formula & symmetry & system & functional & result \\
\hline
Pd5PbGe & P4/mmm & - & PBEsol & incompressibility 163 GPa \\
ordered BaMg0.75Zn0.25 & P4/mmm & - & HSE06 & DOS near EF (about ±0.2 eV) 0.787 states/eV per atom; VRH shear modulus G 12.79 GPa; aggregate Young's modulus Y (VRH) 30.63 GPa; elastic stiffness c11 28.25 GPa; elastic stiffness c12 9.94 GPa; elastic stiffness c13 11.97 GPa \\
C2H7N3S2 & P-1 & - & HSE06+D3(BJ) & volume 9.7 Å³ per atom \\
NbCo3 & Fm-3m & in the unit cell of NbCu3 & WC & DOS near EF (about ±0.2 eV) 2.381 states/eV per atom; ⟨vF⟩ 1.419 10⁵ m/s; spin polarisation in the vicinity of the Fermi level -61.44 %; highest spin moment of any atom 1.661 Bohr magnetons \\
Y3Fe2B2N3 & I4/mmm & non-spin-polarized & MS1 & DOS near EF (about ±0.2 eV) 0.409 states/eV per atom \\
CsCrO2 & Fd-3m & - & r²SCAN+rVV10 & net magnetization 0.75 μB per atom \\
ordered In0.6Ga0.4As0.6Sb0.4 & I-4m2 & -2.4% uniaxial strain parallel to [100] & sX-LDA & calculated VBM–CBM gap 0.00 eV \\
B1 ScN & - & biaxial ε∥ = +0.5%, (001) plane & MACE-MPA-0 (machine-learned potential) & strain energy per atom 0.755 meV per atom; mean biaxial stress (tension positive) 2.080 GPa \\